LDA gives ordered CoBr2.5Cl0.5 [Amm2] a calculated Eg of 0.52 eV.
PET-OMat-S+D3(BJ) (machine-learned potential) gives ScIn2N3 [Cmc2_1] a ΔEf of -0.62 eV/atom.
PBE+D3 gives Cd2HgF6(100) surface [Immm] (5.8 Å film) (remark: doubtful: it includes the strain energy of another functional's geometry) a surface energy of 0.87 J/m2.
rVV10 gives Sn2Si5 [R3m] a density of states within about 0.4 eV of the Fermi energy of 0.064 states/eV per atom.
PBEsol gives rocksalt HfN (remark: doubtful: it includes the strain energy of another functional's geometry) a ΔEf of -1.89 eV/atom. In experiments on it, the formation enthalpy is -88.24 kcal/mol (cubic).
PBEsol predicts that the Pt_Pd defect in Pd [Fm-3m] (1 in 27) (remark: doubtful) has a density of states within about 0.4 eV of the Fermi energy of 1.569 states/eV per atom.
HSEsol predicts that the V_S^0 defect (site 1 of 5) in Cd6S5Se [P3m1] (36-atom cell) has a calculated largest eigenvalue gap in the neighborhood of the Fermi level of 1.868 eV and a calculated E_gap (HOMO-LUMO) of 1.868 eV.
HSE06 gives a two-dimensional structure of BAs [P6_3/mmc] (3 layers) an ionization energy of 5.24 eV.